Computed values

Task: estimate the DFT (r2SCAN) result for Vac_W⁰ (site 3 of 3) in NbW₃Mo₂C₃ [P3m1] (relative to the pure elements, supercell of 36 atoms).
Answer: formation energy 2.22 eV